crystal, symmetry, functional, result
CaAl2Si2-type BaMg2As2, -, r2SCAN+rVV10, me* in the ab plane 0.29 m_e; electron effective mass along [001] 1.6 m_e
K3LiPtO4, C2/c, r2SCAN, electron occupation of the 3p subshell per potassium atom 5.9; VBM-referenced center of mass of the occupied K 3p partial DOS -13.36 eV; electron occupation of the 5d subshell per platinum atom 7.7; VBM-referenced center of mass of the occupied Pt 5d partial DOS -4.24 eV; electron occupation of the 2p subshell per oxygen atom 5.1; VBM-referenced center of mass of the occupied O 2p partial DOS -2.69 eV
SrCuAu4Zn2, R-3m, r2SCAN, E_form -0.4 eV atom⁻¹
AuGaCr4S8, F-43m, r2SCAN, electron band mass 0.49 m_e
CeZrTaN3, P21/m, r2SCAN, E_form -1.7 eV atom⁻¹
Mo2P4O15, P21, r2SCAN+U, energy above the convex hull 0.0 meV/atom; crystallographic density Dx 3.19 g/cc
Ca3CuIrO6, C2/c, HSE06, computed minimum vertical gap between the valence and conduction bands 1.59 eV
Zn3As2, P42/nmc, r2SCAN, electron band mass 0.14 m_e
MnPdAsO6, C2/c, r2SCAN+U, volume per atom 10 Å^3/atom
BaNiNpSe3, Cmcm, r2SCAN+rVV10, magnetic moment per atom 0.5 μ_B/atom
Ir2ZnAl8, C2/m, r2SCAN, volume-specific absorption cross-section σ_abs/V of a small sphere in H₂O (400–700 nm) 10 μm²/μm³; volume-specific absorption cross-section σ_abs/V of a small sphere in H₂O (700–1350 nm) 4.7 μm²/μm³
Mn2PdTe4, C2/m, r2SCAN, average Mn Bader charge 0.91 e; average Pd Bader charge -0.10 e; average Te Bader charge -0.43 e